Calculated properties

Sn$_3$PbSSe$_2$Te [Pmmm] by PET-OMat-S (machine-learned potential) -> highest zone-centre vibration of the computed cell 145.0 cm⁻¹